Simulation summary

| Compound | Space group | System | Functional | Result |
|---|---|---|---|---|
| AgAl3 | #123 | ε_biax = -3% in the (001) plane, all other strains zero | PBE | lowest optical phonon at the zone centre (negative if imaginary) 77.94 cm⁻¹ |
| Sc4InAlN6 | #12 | -2% uniaxial deformation along [001] | r2SCAN | lowest optical phonon at the zone centre (negative if imaginary) 128.3 cm⁻¹; mean electronic relative permittivity 8.153; long-wavelength refractive index (mean over directions) 2.855 |
| BeHg3O4 | I-42m | - | PET-OMat-S (machine-learned potential) | lowest optical phonon at the zone centre (negative if imaginary) 30.74 cm⁻¹ |
| hexagonal CdS | - | - | PET-OMAD-S (machine-learned potential) | lowest optical phonon at the zone centre (negative if imaginary) 41.04 cm⁻¹ |
| ZnBi2TiO6 | #146 | - | PBEsol | lowest optical phonon at the zone centre (negative if imaginary) 90.15 cm⁻¹ |
| Ca3AsSb | #221 | +1.2% uniaxial deformation along [110] | PBEsol | lowest optical phonon at the zone centre (negative if imaginary) -64.72 cm⁻¹ |
| SnGeSi2O8 | Pm | - | SevenNet-0 (machine-learned potential) | lowest optical phonon at the zone centre (negative if imaginary) 142.1 cm⁻¹ |
| Ba3HfTiO7 | #107 | - | MACE-MPA-0 (machine-learned potential) | lowest optical phonon at the zone centre (negative if imaginary) -255.5 cm⁻¹ |
| antifluorite Rb2Se | - | - | PBE | lowest optical phonon at the zone centre (negative if imaginary) 74.73 cm⁻¹ |
| ZrRuN2 | #166 | +1.2% shear deformation between [0001] and [1-100] | PET-OMat-S (machine-learned potential) | lowest optical phonon at the zone centre (negative if imaginary) 63.57 cm⁻¹ |
| ScOBiS2 | #129 | - | r2SCAN+D3(BJ) | lowest optical phonon at the zone centre (negative if imaginary) -30.01 cm⁻¹ |
| Pb2Sc2Se5 | #164 | - | LDA | lowest optical phonon at the zone centre (negative if imaginary) 40.04 cm⁻¹ |
| InS | - | isolated sheet, biaxial in-plane strain ε = +1.5% | PBE | lowest optical phonon at the zone centre (negative if imaginary) 42.84 cm⁻¹ |
| wurtzite InN | - | +2.25% shear deformation between [11-20] and [0001] | PBEsol | lowest optical phonon at the zone centre (negative if imaginary) 83.70 cm⁻¹ |
| TaTiCo6 | #187 | - | PET-OMat-S (machine-learned potential) | lowest optical phonon at the zone centre (negative if imaginary) 100.0 cm⁻¹ |
| marcasite-type NiAs2 | - | uniaxial [010] strain of +3.6%, laterally clamped | PBEsol | lowest optical phonon at the zone centre (negative if imaginary) 114.1 cm⁻¹ |